Co2MgAsP (space group Fmm2, No. 42)
functional: MACE-MPA-0 (machine-learned potential)
Debye temperature from elastic constants: 290.5 K

NiMoGe (space group Pnma, No. 62)
functional: PET-OMat-S (machine-learned potential)
Debye temperature from elastic constants: 393.4 K

AuRuTi2 (space group P4/mmm, No. 123)
functional: DFT (PBEsol)
Debye temperature from elastic constants: 314.4 K

NiYP2 (space group I-4m2, No. 119)
functional: DFT (PBEsol)
Debye temperature from elastic constants: 524.0 K

double perovskite ZrLa2MgO6
functional: DFT (PBEsol)
Debye temperature from elastic constants: 486.1 K

Ag5IrSc6 (space group Cmmm, No. 65)
functional: DFT (PBEsol)
Debye temperature from elastic constants: 272.0 K

Ni6Pt2CoCu5 (space group Cm, No. 8)
functional: PET-OMat-S (machine-learned potential)
Debye temperature from elastic constants: 343.5 K

GaAlW2Se8 (space group Cm, No. 8)
functional: r2SCAN meta-GGA
Debye temperature from elastic constants: 259.1 K

InCdLiTeSe2 (space group P1, No. 1)
functional: HSE06 hybrid DFT
Debye temperature from elastic constants: 186.3 K

In5PAs4 (space group Imm2, No. 44)
functional: DFT (PBEsol)
Debye temperature from elastic constants: 248.9 K

CaBaAs2 (space group P-62m, No. 189)
functional: PET-OMat-S (machine-learned potential)
Debye temperature from elastic constants: 218.0 K

SnPb4SeTe4 (space group R-3m, No. 166)
functional: DFT (PBEsol)
Debye temperature from elastic constants: 196.6 K

Pd3MgSr3 (space group Cmcm, No. 63)
functional: r2SCAN meta-GGA
Debye temperature from elastic constants: 222.5 K

Al2InC (space group C2/m, No. 12)
functional: r2SCAN meta-GGA
Debye temperature from elastic constants: 464.3 K

Al3Cu7Pd2 (space group Imm2, No. 44)
functional: PET-OMat-S (machine-learned potential)
Debye temperature from elastic constants: 339.5 K

PtSrSbAs (space group Amm2, No. 38)
functional: PET-OMat-S (machine-learned potential)
Debye temperature from elastic constants: 188.0 K